Simulation summary

Formula & Space group & System & Method & Remark & E_surf [J/m²] \\
\hline
Hf5CN4 & C2/m & (110) surface, 9.1 Å film & r2SCAN+SOC & doubtful: it includes the strain energy of another functional's geometry & 2.8 \\
Y2Fe3Si & P63/mmc & (10-10) surface, 13.2 Å film & DFT-HSE06 & doubtful: it includes the strain energy of another functional's geometry & 1.0 \\
MoPt4 & I4/mmm & (110)-oriented surface, 5.8 Å film & DFT-HSE06 & doubtful: it includes the strain energy of another functional's geometry & 2.5 \\
SrH4N2 & I41/amd & (001) surface, 10.9 Å film & PET-MAD-S 1.6 (machine-learned potential) & - & 0.4 \\
BiNb5 & Cmmm & (100)-oriented surface, 6.9 Å film & DFT-HSE06 & doubtful: it includes the strain energy of another functional's geometry & 2.0 \\
Zn5S2SeTe2 & Cm & (010) surface, 8.1 Å film & PET-MAD-S 1.6 (machine-learned potential) & - & 0.4 \\
BClN2Zr & I-4m2 & (100)-oriented surface, 3.9 Å film & PET-MAD-S 1.6 (machine-learned potential) & - & 0.3 \\
H6PtRb2 & Fm-3m & (110)-oriented surface, 11.9 Å film & DFT-r2SCAN & - & 0.2 \\